First-principles data

In2O3 (Ia-3) with Nb on 6.25% of the In sites (1.9×10²¹ cm⁻³), periodic array of neutral dopants, site beside 6 O, at the undoped r2SCAN lattice, site symmetry 2 by r2SCAN (remark: not checked against measurements; another form is close in energy, and other methods may prefer it) -> mean nearest-neighbour distance of niobium 2.073 angstrom, smallest first-neighbour distance around niobium 1.994 angstrom, largest distance from Nb to a nearest neighbor 2.207 angstrom, shift of Nb away from its nominal lattice site 0.04 angstrom, M$_{tot}$ per dopant 0.88 μ_B, avg. NN bond length of the replaced host atom (undoped) 2.189 angstrom
InGaZnO4 (R3m) with Nb on 25% of the In sites (3.1×10²¹ cm⁻³), crystal with Ga and Zn in separate layers, periodic array of neutral dopants, at the undoped r2SCAN lattice, site symmetry 3m by r2SCAN (remark: not checked against measurements; another form is close in energy, and other methods may prefer it) -> mean nearest-neighbour distance of niobium 2.116 angstrom, smallest first-neighbour distance around niobium 2.109 angstrom, largest distance from Nb to a nearest neighbor 2.124 angstrom, shift of Nb away from its nominal lattice site 0.04 angstrom, M$_{tot}$ per dopant 1.55 μ_B, avg. NN bond length of the replaced host atom (undoped) 2.188 angstrom